First-principles data

- bare Si(111)-(2×2) surface with adatoms, neutral Te atom on Si's site, in-plane supercell area 1.54 nm²: r2SCAN+rVV10 (remark: includes a rearrangement of the surface) mean length of the Te atom's bonds to the host (in an adatom's place) 2.85 Å, mean length of the Te atom's bonds to the host (in the top atomic layer (a site that bears an adatom)) 2.79 Å, mean tellurium–host bond length at a threefold site in the top atomic layer 2.59 Å, avg. Te-host bond length (Te in atomic layer 2) 2.67 Å, mean distance from Te in the third atomic layer to its bonded host neighbours 2.68 Å, average bond length between a Te atom in the sixth atomic layer and its host neighbors 2.71 Å